{"formula": "gas-phase protolysis Ru(C2H5)Cp(CO)2 + CH3SH → Ru(CH3S)Cp(CO)2 + C2H6", "xc": "PW6B95-D3(BJ)//ωB97X-D3(BJ)", "remark": "the same calculation in ωB97M-V missed its lab check on transition metals' reaction enthalpies", "reaction enthalpy at 298 K [kJ/mol]": -85.6}
{"formula": "gas-phase ligand-exchange reaction Al(CH3)2Cl + SnCl4 → Al(CH3)Cl2 + Sn(CH3)Cl3", "xc": "ωB97M-V//ωB97X-D3(BJ)", "remark": "not checked against measurements", "reaction enthalpy at 298 K [kJ/mol]": -87.9, "Gibbs energy of reaction at 100 °C and 1 bar [kJ/mol]": -91.6, "Gibbs energy of reaction at 200 °C and 1 bar [kJ/mol]": -92.7, "Gibbs energy of reaction at 300 °C and 1 bar [kJ/mol]": -93.7, "Gibbs energy of reaction at 400 °C and 1 bar [kJ/mol]": -94.8}
{"formula": "gas-phase ligand-exchange reaction SiF4 + AlI3 → SiF3I + AlFI2", "xc": "PBE0-D3(BJ)//ωB97X-D3(BJ)", "remark": "not checked against measurements", "reaction enthalpy at 298 K [kJ/mol]": 48.7}
{"formula": "the gas-phase protolysis NbH3Cp2 + N2H4 → NbH2(NH2NH)Cp2 + H2", "xc": "r2SCAN-D4//ωB97X-D3(BJ)", "remark": "the same calculation in ωB97M-V missed its lab check on transition metals' reaction enthalpies", "reaction enthalpy at 298 K [kJ/mol]": 20.6}